CsSn4O8 (I4/m) was studied in r2SCAN, where its nearest neighbours (Sn–O) equals 2.07 Å and its nearest neighbours (Cs–O) equals 3.26 Å. Within r2SCAN+rVV10, GaGeSbSe (P3m1) is found to have a nearest neighbours (Ga–Ge) of 2.42 Å, a nearest neighbours (Ga–Se) of 2.51 Å and a nearest neighbours (Ge–Sb) of 2.61 Å. Within r2SCAN, ZrFeNi4 (F-43m) is found to have a nearest neighbours (Ni–Ni) of 2.35 Å, a nearest neighbours (Fe–Ni) of 2.78 Å and a nearest neighbours (Zr–Ni) of 2.78 Å. C10H5FN2 (P-1) was studied in r2SCAN+rVV10, where its nearest neighbours (C–H) equals 1.08 Å, its nearest neighbours (C–N) equals 1.16 Å, its nearest neighbours (C–F) equals 1.34 Å and its nearest neighbours (C–C) equals 1.37 Å. Sr6Al7O16F (I-42d) was studied in r2SCAN, where its nearest neighbours (Al–O) equals 1.72 Å, its nearest neighbours (Sr–O) equals 2.44 Å and its nearest neighbours (Sr–F) equals 2.45 Å. CuAgAu4Zn2 (R-3m) was studied in r2SCAN, where its nearest neighbours (Cu–Au) equals 2.60 Å, its nearest neighbours (Au–Zn) equals 2.66 Å and its nearest neighbours (Ag–Au) equals 2.79 Å. Within r2SCAN, V2Se (C2/m) is found to have a nearest neighbours (V–Se) of 2.49 Å and a nearest neighbours (V–V) of 2.61 Å. Rb2KTiCl6 (Immm) was studied in r2SCAN+U+rVV10, where its nearest neighbours (Ti–Cl) equals 2.41 Å, its nearest neighbours (K–Cl) equals 2.89 Å and its nearest neighbours (Rb–Cl) equals 3.71 Å. CaLaNi2Al4 (Amm2) was studied in r2SCAN, where its nearest neighbours (Ni–Al) equals 2.45 Å, its nearest neighbours (Ca–Ni) equals 2.90 Å and its nearest neighbours (La–Ni) equals 2.93 Å. WO(PO4) (P2_12_12_1) was studied in r2SCAN+U, where its nearest neighbours (P–O) equals 1.52 Å and its nearest neighbours (W–O) equals 1.78 Å. Y3Au3Sb4 (I-43d) was studied in r2SCAN, where its nearest neighbours (Au–Sb) equals 2.78 Å and its nearest neighbours (Y–Au) equals 3.03 Å. Ba2PtAuAl4 (Amm2) was studied in r2SCAN, where its nearest neighbours (Pt–Al) equals 2.54 Å, its nearest neighbours (Au–Al) equals 2.60 Å, its nearest neighbours (Ba–Pt) equals 3.33 Å and its nearest neighbours (Ba–Au) equals 3.39 Å. Within r2SCAN, Sc3TlB (Pm-3m) is found to have a nearest neighbours (Sc–B) of 2.34 Å and a nearest neighbours (Sc–Tl) of 3.31 Å. Within r2SCAN, Li5AlS4 (Pmmn) is found to have a nearest neighbours (Al–S) of 2.25 Å and a nearest neighbours (Li–S) of 2.43 Å. Ba2CuAgSb2 (P-6m2) was studied in r2SCAN+rVV10, where its nearest neighbours (Ag–Sb) equals 2.73 Å, its nearest neighbours (Cu–Sb) equals 2.73 Å and its nearest neighbours (Ba–Cu) equals 3.58 Å. YScTa2Ge2 (P4mm) was studied in r2SCAN, where its nearest neighbours (Ta–Ge) equals 2.76 Å, its nearest neighbours (Sc–Ge) equals 2.88 Å and its nearest neighbours (Y–Ge) equals 2.93 Å. Sc12Cu6Ga (Im-3) was studied in r2SCAN, where its nearest neighbours (Cu–Cu) equals 2.37 Å, its nearest neighbours (Sc–Cu) equals 2.51 Å and its nearest neighbours (Sc–Ga) equals 3.15 Å. Within r2SCAN, Ti2TaCo (P4/mmm) is found to have a nearest neighbours (Ti–Co) of 2.59 Å and a nearest neighbours (Ti–Ta) of 2.89 Å. Within r2SCAN+rVV10, Nb3SeI6Cl (P3m1) is found to have a nearest neighbours (Nb–Se) of 2.52 Å, a nearest neighbours (Nb–I) of 2.74 Å and a nearest neighbours (Nb–Cl) of 2.83 Å. Within r2SCAN, BaIr2Ga2B (P4/mmm) is found to have a nearest neighbours (Ir–B) of 2.09 Å, a nearest neighbours (Ir–Ga) of 2.62 Å and a nearest neighbours (Ba–B) of 3.15 Å. Within r2SCAN, alpha″-Fe8N is found to have a nearest neighbours (Fe–N) of 1.84 Å and a nearest neighbours (Fe–Fe) of 2.44 Å. Within r2SCAN, Co2ZnAl (Fm-3m) is found to have a nearest neighbours (Co–Al) of 2.46 Å and a nearest neighbours (Co–Zn) of 2.46 Å. Within r2SCAN+rVV10, La3YTe6 (R-3) is found to have a nearest neighbours (Y–Te) of 3.01 Å and a nearest neighbours (La–Te) of 3.14 Å. Within r2SCAN, Nb2PtGa (P4/mmm) is found to have a nearest neighbours (Nb–Nb) of 2.76 Å and a nearest neighbours (Pt–Ga) of 2.76 Å.